Calculated properties

In the lab, CaGeO3 (perovskite, Pnma) shows a shear modulus of 109 GPa (isotropic aggregate value).
Task: estimate the r²SCAN result for CaGeO3 in P-1.
Answer: shear modulus G 36 GPa and E 93 GPa

Q: What does r²SCAN give for Sr3Pd2P3 in Cmcm?
A: The shear modulus G is 40 GPa and the E is 100 GPa.